Calculated properties

Compound, Symmetry, Case, Theory, Remark, Electron affinity (EA) [eV], experimental value
Ga2SeS, -, sheet, HSEsol, doubtful, 3.66, -
YScInN₃, -, "(010) surface slab, ca. 7 Å thick, in the ordered crystal's own setting, outermost Y sites occupied by Al", rev-vdW-DF2, -, 4.20, -
tetragonal strontium magnesium tungstate(100), I4/m, thickness t = 11.0 Å, LDA, -, 3.90, -
orthorhombic BaBr2, Pnma, "(001) surface, 9.9 Å film", PBE0@PBE, -, 1.37, -
B1 sodium chloride(001), -, thickness t = 14.0 Å, SCAN, -, 1.15, "NaCl (rock salt, Fm-3m): electron affinity = 0.5 eV (single crystal, from lowering of Na work function at Na colloids in NaCl, photoconductivity versus photoemission threshold)"
Pb2Sn4Se3Te3, P2/m, "(110) surface, 11.3 Å film", PBE, -, 4.29, -
rhombohedral Sc₂SeTe₂, R3̄m, "two-dimensional (2D) nanosheet, number of layers: 1", PBE+D2, -, 4.95, -
orthorhombic AlGa₂N₃(100), Imm2, thickness t = 6.3 Å, PBEsol, -, 3.92, -
rock-salt rubidium fluoride(001), -, thickness t = 8.4 Å, PBEsol, -, 0.79, -
MoW₂S₃Te₃, -, two-dimensional (2D) nanosheet, PBEsol, doubtful, 4.74, -
SnPtTe4, -, "(110) film, about 11 Å thick ({100} on the underlying cubic axes), with Zr for the outermost Pt", HSE06, -, 4.73, -
wurtzite AlN, P63mc, "(11-20) surface, 11.0 Å film", HSE06, -, 2.46, "AlN (wurtzite, P63mc): electron affinity = 1.9 eV (298 K)"
Mg3P2, P-3m1, "(11-20) surface, 12.4 Å film", PBEsol, -, 3.39, -
rhombohedral In₅P₂AsSb₂(112̄0), R3m, thickness t = 4.4 Å, PBEsol, -, 3.66, -
CdInAlS4, R3m, "sheet, 2 layers", PBE+D3(BJ), doubtful, 4.14, -
α-Ga2O3, R-3c, "(0001) surface, 4.5 Å film", r2SCAN+D3(BJ), -, 3.41, Ga2O3 (C2/m): electron affinity = 4 eV (approximate)
trigonal In₂GaAsSb₂(112̄0), P3m1, thickness t = 6.6 Å, PBE, -, 4.42, -
orthorhombic germanium diselenide(010), Fdd2, thickness t = 21.3 Å, PBE+D3, -, 4.32, -
cubic diamond (carbon), -, "(110) surface, H-terminated 3.8 Å slab", r2SCAN+rVV10, -, 0.79, -
ε-gallium selenide, -, "two-dimensional (2D) nanosheet, 3-layer", HSE06@PBE, -, 3.70, GaSe (phase not stated): electron affinity = 3.35 eV
rhombohedral arsenic triselenide, R3̄m, "two-dimensional (2D) nanosheet, number of layers: 1", r2SCAN+rVV10, -, 4.52, -
monoclinic Ge₂BiSb₃Te₈, Pm, "two-dimensional (2D) nanosheet, 2-layer", r2SCAN+rVV10, doubtful, 4.20, -
Na2S, Pnma, "(001) surface, 8.3 Å film", PBE+D4, -, 1.89, -
rhombohedral SiGe(112̄0), R3̄m, H-terminated 7.9 Å slab, MS2, -, 3.31, -